Calculated properties

- Sr3TeSe2 [Immm]: r2SCAN+rVV10 density 4.66 g/cm³, energy above competing phases 22 meV/atom, cohesive energy 4.54 eV/atom
- Nb2Ga2GeSi [Cmcm]: DFT-r2SCAN density 7.22 g/cm³, energy above competing phases 105 meV/atom, cohesive energy 4.84 eV/atom, states at Fermi level 0.37 per eV per atom